When La2TaAsO8 [Cm] (-3% biaxial strain parallel to (001)) is calculated with PBE, the calculated Eg^dir is 3.082 eV.